Calculated properties

r2SCAN gives NaLiTe2 (P6_3/mmc) a volume of 28.7 Å³/atom. PBE+D3 predicts that PbSiAs2 (R3m) has a density of states within about 0.2 eV of the Fermi level of 0.151 states/eV per atom and a mean Fermi velocity of 3.812 10⁵ m/s. MACE-MPA-0 (machine-learned potential) gives HfCo6Ge3Si3 (P-6m2) a formation energy of -0.41 eV/atom. PBEsol predicts that HfW2Mo3N6 (P-3m1) (at 6 GPa) has a change in volume of -1.585 %. LDA predicts that RuCoCu4Al6 (P2/m) has a density of states within about 0.4 eV of the Fermi level of 0.432 states/eV per atom. MACE-MPA-0 (machine-learned potential) predicts that NbWAl10 (P312) has an elastic constant C44 of 80.02 GPa, a Poisson's ratio (Hill average) of 0.266, a longitudinal speed of sound in a polycrystal of 7.121 km/s, a transverse speed of sound in a polycrystal of 4.022 km/s and an elastic Debye temperature of 535.1 K. r2SCAN gives FeGa2O4 (Imma) a net magnetic moment of 0.00 μB/atom. Experiment gives unstrained BaTiO3 (Pm-3m) a band gap of 3.41 eV (thermal gap from high-temperature equilibrium conductivity (above 600 C), conductivity minimum vs PO2). GW (G0W0 from PBEsol) gives cubic BaTiO3 (Pm-3m) (+4.5% uniaxial strain along [001]) a computed band gap of 3.00 eV. PBE gives InPbSi (P6_3/mmc) (external pressure of 1.5 GPa) a volume of 24.5 Å³/atom. PBE predicts that an atomically thin sheet of GeSb2S4 (remark: doubtful: the gap is so narrow that the bands may be crossed or inverted) has a computed smallest direct gap of 0.396 eV. PET-OMAD-S (machine-learned potential) predicts that Rb3BrI2 (P4/mmm) has a bulk modulus of 14 GPa. PBE gives HfSn3O8 (Pmmm) (biaxially strained by +1.5% in the (010) plane) a computed band gap of 0.74 eV. PBEsol gives Ga4PAs2Sb (Pmm2) a formation energy of -0.27 eV/atom. PBE predicts that Y6CoNi (Pmc2_1) has a net magnetic moment of 0.00 μB/atom. B3LYP gives Sn3Si5 (P-43m) (-2.4% uniaxial strain along [111]) (remark: doubtful: the step to a band edge, which was taken from another method's bands, may not hold here) a computed band gap of 1.43 eV. rev-vdW-DF2 gives an atomically thin sheet of GeSb2Te4 (remark: doubtful) an ionization energy of 5.35 eV. SevenNet-0 (machine-learned potential) gives ScTaO4 (Cmc21) (+3% uniaxial strain along [010]) an energy relative to the unstrained cell of 3.368 meV/atom and a uniaxial stress, positive in tension of 2.638 GPa. PET-OMAD-S+D3(BJ) (machine-learned potential) gives ScB7N8 (Cm) a formation energy of -1.21 eV/atom. r2SCAN predicts that Zr3NbN4 (P4/mmm) has a density of states within about 0.4 eV of the Fermi level of 0.374 states/eV per atom. SevenNet-0 (machine-learned potential) gives Mg6Zn2Te7Se (Imm2) (biaxially strained by -2.25% in the (001) plane) an energy relative to the unstrained cell of -2.509 meV/atom and a mean in-plane stress, positive in tension of -0.671 GPa. GFN1-xTB (tight binding) gives rock-salt AgCl (Fm-3m) (shear strain of +3.38% between the [110] and [001] directions) an energy relative to the unstrained cell of 0.197 meV/atom and a shear stress of 0.086 GPa. PBE gives Mn2RuCo (Pmmm) (at the lattice parameters of Mn2FeCo) a net magnetic moment of 1.06 μB/atom. WC gives Sr2HfRuO6 (I4/m) a formation energy of -2.89 eV/atom. PBE gives AlTaO4 (I41/a) an energy relative to the P-4m2 structure of -152.5 meV/atom. PBE predicts that Ba2ZrSi2O8 (P4bm) (-3% biaxial strain in the (001) plane) has a mean electron effective mass of 0.50 m_e. PBEsol predicts that CdZn4O5 (Cm) (biaxially strained by +0.8% in the (001) plane) has a longest distance from Zn to its first shell of neighbours of 1.991 Å and a strain normal to the (001) plane of -1.145 %. r2SCAN+rVV10 predicts that AlBNAs (P-6m2) (uniaxially strained by +2% along [11-20], zero transverse strain) has a computed band gap of 0.00 eV. GLLB-SC gives Mg4CBr4 (I4/mmm) (remark: doubtful) a hole mass (harmonic mean over directions) of 0.644 m_e. SevenNet-l3i5 (machine-learned potential) gives Mo3SiC4 (P-43m) a volume of 12.1 Å³/atom. PBEsol gives GaB3P4 (Cm) a volume of 13.4 Å³/atom. PBEsol predicts that Ag4In (P-6m2) (biaxially strained by +3.6% in the (0001) plane) has a strain normal to the (0001) plane of -2.940 %. PBEsol gives FeCoB2 (Pmc2_1) a lattice constant a of 3.006 Å, a lattice constant b of 3.902 Å, a lattice constant c of 5.187 Å, a density of 7.447 g/cm³ and a mean distance to the nearest neighbour of 1.949 Å.